Computed values

Q: What does rVV10 give for a 2D sheet of ZrSn3Se8 (No. 10) (1 ML)?
A: The density of states within about 0.2 eV of the Fermi level is 0.141 states/eV per atom.